Simulation summary

According to transition-state theory on r2SCAN+rVV10, the etch step (*Si)(*SiH)SiF2 → the surface without it + SiF2(g) (SiF2 leaving; once the site has reacted with 1 HF) on Si(110), with one H on each top Si atom (1.25 nm² cell) (remark: this method missed its lab check on barriers) has a log₁₀[k(25 °C)/s⁻¹] for the barrier-crossing step of -22.6, a log₁₀[k(250 °C)/s⁻¹] for the barrier-crossing step of -6.9 and a log₁₀[k(600 °C)/s⁻¹] for the barrier-crossing step of 1.4.
According to transition-state theory on ωB97M-V//r2SCAN+rVV10 with a CCSD(T) cluster correction, the reaction O-H* + O-AlMe2* → (O)2AlMe* + CH4 (later ligand exchange; following O-H* + AlMe3 → O-AlMe2* + CH4; the grafted Al is bonded to one O and one OH of the surface) on amorphous SiO2 with 4.1 OH per nm² (1.45 nm² cell) (remark: r2SCAN+rVV10 missed its lab check on barriers; a higher saddle may lie on the way; one patch of a glass that a learned potential made) has a base-10 logarithm of the barrier-crossing rate constant in s⁻¹ at 100 °C of 4.1, a base-10 logarithm of the barrier-crossing rate constant in s⁻¹ at 200 °C of 5.9, a base-10 logarithm of the barrier-crossing rate constant in s⁻¹ at 300 °C of 7.0 and a base-10 logarithm of the barrier-crossing rate constant in s⁻¹ at 400 °C of 7.8.